First-principles data

cubic Sc2O3 (Ia-3), vacancy of O, net spin 1 μB at charge +1 and 0 μB at charge 0; r²SCAN (remark: this method missed its lab check); (1+/0) CTL above the VBM 3.48 eV; donor ionization energy (1+/0) 0.96 eV